Calculations on rutile GeO2 (P42/mnm) with Ti at 6.25% of the Ge positions and a dopant density of 2.2 × 10²¹ /cm³ (non-SOC calculation, ordered array of neutral impurities, host at its undoped r2SCAN lattice constants) with TASK on r2SCAN geometries (remark: not checked against measurements) yield a theoretical mean energy of the Ti d level in the gap (above the valence band edge) of 3.16 eV, a theoretical bottom of the Ti d level in the gap (above the valence band edge) of 3.10 eV, a theoretical top of the Ti d level in the gap (above the valence band edge) of 3.21 eV, a filling of the Ti d level in the gap of 0.0 % and a share on Ti of the Ti d level in the gap of 87 %.